First-principles data

H_int inside the layer in free-standing InSe monolayer | HSE (remark: one charge is never the lowest in HSE06 (negative U); such values missed their lab check) | (0/+1) thermodynamic transition level above the valence band edge 1.76 eV | (0/+1) thermodynamic transition level below the conduction band edge 0.51 eV | defect level ε(+1/0) with respect to the vacuum level -4.68 eV | (−1/0) thermodynamic transition level above the valence band edge 1.44 eV | (−1/0) thermodynamic transition level below the conduction band edge 0.83 eV | defect level ε(0/-1) with respect to the vacuum level -5.00 eV
α-Al2O3 (space group R-3c), Sb on Al's site, in its lowest form at each charge | r²SCAN (remark: not checked against measurements) | (0/+2) thermodynamic transition level above the valence band edge 3.40 eV | linear pressure coefficient of ε(+2/0) − E_VBM 15 meV/GPa | d(EC − ET)/dp, +2/0 level 35 meV/GPa
beta-silicon nitride (space group No. 176), Pt dopant on a Si site | HSE (remark: spin-orbit coupling matters here, and is left out; less sure for a partly filled d or f shell; the host's gap may be too narrow) | (−3/−2) thermodynamic transition level above the valence band edge 3.61 eV | (−3/−2) thermodynamic transition level below the conduction band edge 2.16 eV | (−4/−3) thermodynamic transition level above the valence band edge 4.35 eV | (−4/−3) thermodynamic transition level below the conduction band edge 1.42 eV
N occupying the oxygen site in amorphous 5:1:3 In-Ga-Zn oxide, mean over sites | HSE (remark: a learned potential made the glass; not checked against measurements, and a related check on crystals missed) | (−1/+1) thermodynamic transition level above the valence band edge 1.56 eV
monoclinic hafnia, Cu dopant on a Hf site | G0W0@r2SCAN + r2SCAN relaxation energies (remark: less sure for a partly filled d or f shell; the host's gap may be too narrow; not converged with the cell's size; not checked against measurements) | (+1/+2) thermodynamic transition level above the valence band edge 0.40 eV | (−3/−2) thermodynamic transition level above the valence band edge 4.86 eV
zinc-blende Ge₀.₅Si₀.₅, Ca dopant on a Si site | HSE (remark: a charge may not be stable) | (−2/−1) thermodynamic transition level above the valence band edge 0.62 eV | (−2/−1) thermodynamic transition level below the conduction band edge 0.48 eV
Hf_Se in free-standing monolayer 2H-WSe₂ | rev-vdW-DF2 (remark: such values missed their lab check) | (0/+1) thermodynamic transition level above the valence band edge -0.04 eV | (0/+1) thermodynamic transition level below the conduction band edge 1.64 eV | defect level ε(+1/0) with respect to the vacuum level -5.36 eV
Co_W in free-standing monolayer 2H-WS₂ | HSE (remark: such values missed their lab check) | (−2/−1) thermodynamic transition level above the valence band edge 2.43 eV | (−2/−1) thermodynamic transition level below the conduction band edge -0.06 eV | defect level ε(-1/-2) with respect to the vacuum level -3.69 eV
InAl7N8 (space group Cm), interstitial Fe, an ordered alloy | r2SCAN with HSE06 band edges (remark: a lower state may be missing; less sure for a partly filled d or f shell; the host's gap may be too narrow) | (+1/+2) thermodynamic transition level above the valence band edge 2.44 eV | (+1/+2) thermodynamic transition level below the conduction band edge 2.09 eV | (0/+1) thermodynamic transition level above the valence band edge 3.43 eV | (0/+1) thermodynamic transition level below the conduction band edge 1.10 eV
free-standing 2H-MoSe₂ monolayer with an adsorbed Co atom | HSE (remark: the defect holds the carrier little better than the perfect sheet does; the carrier is lower when delocalised; such values missed their lab check) | (−1/0) thermodynamic transition level above the valence band edge 2.24 eV | (−1/0) thermodynamic transition level below the conduction band edge -0.27 eV | defect level ε(0/-1) with respect to the vacuum level -3.48 eV
calcium fluoride (space group No. 225), As dopant on a F site | HSE (remark: a lower state may be missing; a charge may not be stable; an unsure finite-size correction; the carriers may be the host's own; the host's gap may be too narrow) | (+4/+6) thermodynamic transition level above the valence band edge 0.19 eV | (+4/+6) thermodynamic transition level below the conduction band edge 9.25 eV
h-BN (space group P63/mmc), interstitial W | r2SCAN+rVV10 with HSE06 band edges (remark: a lower state may be missing; spin-orbit coupling matters here, and is left out; less sure for a partly filled d or f shell; a charge may not be stable; an unsure finite-size correction; the host's gap may be too narrow) | (+2/+3) thermodynamic transition level above the valence band edge 0.06 eV | (+2/+3) thermodynamic transition level below the conduction band edge 5.45 eV
alpha-quartz silica (space group No. 154), Na in an interstitial position | DD-RSH-CAM (remark: a lower state may be missing; the host's gap may be too wide; this method missed its lab check) | (0/+1) thermodynamic transition level above the valence band edge 9.96 eV | (0/+1) thermodynamic transition level below the conduction band edge 0.97 eV
silicon, complex formed by a substitutional Ge dopant and a substitutional N dopant, in its lowest form at each charge | DD-r2SCAN | (−1/0) thermodynamic transition level above the valence band edge 0.84 eV | linear pressure coefficient of ε(0/-1) − E_VBM -16 meV/GPa | d(EC − ET)/dp, 0/-1 level -1 meV/GPa
wurtzite BeO (space group P63mc), interstitial Zn | G0W0@r2SCAN + r2SCAN relaxation energies (remark: a lower state may be missing; an unsure finite-size correction; the host's gap may be too narrow; not converged with the cell's size; not checked against measurements) | (−3/−2) thermodynamic transition level above the valence band edge 9.94 eV | (−4/−3) thermodynamic transition level above the valence band edge 9.87 eV
F-doped Janus 2H-WSSe monolayer, F on the S sublattice, free-standing | HSE (remark: a charge is only barely stable; such values missed their lab check) | (−1/0) thermodynamic transition level above the valence band edge 2.22 eV | (−1/0) thermodynamic transition level below the conduction band edge 0.02 eV | defect level ε(0/-1) with respect to the vacuum level -3.60 eV
cubic diamond (carbon), substitutional Mn dopant, in its lowest form at each charge | HSE | (0/+1) thermodynamic transition level above the valence band edge 1.38 eV | linear pressure coefficient of ε(+1/0) − E_VBM -1 meV/GPa | d(EC − ET)/dp, +1/0 level 6 meV/GPa
hafnon (hafnium silicate), Ga dopant on a Hf site | G0W0@r2SCAN + r2SCAN relaxation energies (remark: a charge may not be stable; the host's gap may be too narrow; the carriers probably lie mostly on the host's atoms; not converged with the cell's size; not checked against measurements) | (−2/−1) thermodynamic transition level above the valence band edge 6.88 eV
ordered Ga₀.₁₂₅Al₀.₈₇₅N (space group No. 8), B dopant on a N site, an ordered alloy, on the 4b site with 3 Al + 1 Ga neighbours at a mean 1.90 Å | DD-RSH-CAM | (+3/+4) thermodynamic transition level above the valence band edge 2.00 eV | (+3/+4) thermodynamic transition level below the conduction band edge 3.99 eV | (0/+1) thermodynamic transition level above the valence band edge 2.34 eV | (0/+1) thermodynamic transition level below the conduction band edge 3.64 eV | (−1/0) thermodynamic transition level above the valence band edge 3.31 eV | (−1/0) thermodynamic transition level below the conduction band edge 2.68 eV
gallium nitride, complex formed by a Ge dopant on a Ga site and a vacancy on the Ga sublattice, in its lowest form at each charge | HSE (remark: its two charges lie on unlike sites or axes; not checked against measurements) | (−1/0) thermodynamic transition level above the valence band edge 1.51 eV | linear pressure coefficient of ε(0/-1) − E_VBM -1 meV/GPa | d(EC − ET)/dp, 0/-1 level 39 meV/GPa
ordered Ge₀.₂₅Si₀.₇₅ (space group No. 115), Gd dopant on a Ge site, an ordered alloy | HSE (remark: may be too deep; a less sure level; this method missed its lab check; 4f levels left out) | (0/+1) thermodynamic transition level above the valence band edge 0.15 eV | (0/+1) thermodynamic transition level below the conduction band edge 0.77 eV
N occupying the oxygen site in amorphous 1:3:2 In-Ga-Zn oxide, at an O site originally bonded to Ga at 1.87 Å, Ga at 1.87 Å, Ga at 1.88 Å | r²SCAN (remark: a learned potential made the glass; not checked against measurements, and a related check on crystals missed; one site in one model) | (−1/+1) thermodynamic transition level above the valence band edge 0.55 eV
IGZO (space group No. 10), Sb dopant on a Ga site, with its cations ordered, net spin 1 μB at charge +1 and 0 μB at charge 0 | r²SCAN (remark: one charge is never the lowest (negative U); this method missed its lab check) | (0/+1) thermodynamic transition level above the valence band edge 1.57 eV | (0/+1) thermodynamic transition level below the conduction band edge 0.22 eV
4H-silicon carbide, Ga dopant on a Si site, on the hexagonal site of Si, net spin 1 μB at charge 0 and 0 μB at charge -1 | HSE | (−1/0) thermodynamic transition level above the valence band edge 0.21 eV | (−1/0) thermodynamic transition level below the conduction band edge 2.93 eV [expt.: SiC (4H, P63mc): defect level above the valence band 0.3 eV (for Ga, acceptor), defect level above the valence band 267 meV (single crystal, for Ga, acceptor, cubic and hexagonal sites alike, photoluminescence)]